First-principles data

an uncharged 180° domain wall in an SnS-type monolayer of SnGeS2 (Ge and S above, Sn and S below), started between two rows, two walls per 6 cells by LDA (remark: not checked against measurements; the wall may be at a saddle, and functionals differ widely) → σDW (negative if stripe domains are more stable) 40.19 meV/Å, maximum polar displacement between domain walls normalized to the single-domain value 0.97
uncharged 180° domain wall in a CuInP2S6-type monolayer of CuInP2Se6, at +2% biaxial strain, started between two rows of mobile ions, two walls per 4 cells by LDA (remark: not checked against measurements; the wall may be at a saddle, and functionals differ widely) → σDW (negative if stripe domains are more stable) -2.21 meV/Å, wall width from the steepest gradient between rows 5.7 Å, maximum polar displacement between domain walls normalized to the single-domain value 1.02